DFT results

* free pair of neutral krypton and niobium atoms, lowest-energy state found, with respect to the isolated atoms: scalar-relativistic PBE0 (remark: not checked against measurements) interaction energy (0.3 Å apart) 9261.8 eV, interaction energy (0.35 Å apart) 6174.4 eV, interaction energy (0.4 Å apart) 4315.5 eV, interaction energy (0.45 Å apart) 3151.2 eV, interaction energy (0.5 Å apart) 2268.8 eV, interaction energy (0.6 Å apart) 1222.4 eV
* HfO2 (space group Pca2_1, no. 29), Sr replacing Hf (Sr_Hf): DD-RSH-CAM emission width at 300 K (electron capture at charge -1) 0.84 eV
* α-cristobalite SiO2(101) surface with 4.9 single silanol groups per nm², band of the rock of NH2 bonded to Mo (one mode per cell) at the reacting site after the step O-MoCl4* + NH3 → O-MoCl3(NH2)* + HCl (earlier: MoCl5 binds at O-H and loses Cl as HCl), 1.6 nm² per periodic cell: PBEsol (remark: not checked against measurements; the product may have lower forms) infrared intensity (per cell, field normal to the surface) 0.4 km/mol
* a Ga dangling bond (backed by three N) near the interface of SiO2 on the polar faces of Al0.25Ga0.75N, 0.6 Å into the Al0.25Ga0.75N from interface 1, the metal face, (0001), of Al0.25Ga0.75N against SiO2, total charge 0, reaction: Ga• + HCl → Ga-Cl + H: HSE06 (remark: one path at one site in one model; the released atom ends up bonded, not free; an end point may not be fully relaxed; may include a change elsewhere in the stack; the path dips below its start; not checked against measurements) energy of the initial state relative to the neutral dangling bond alone and HCl in the gas 0.63 eV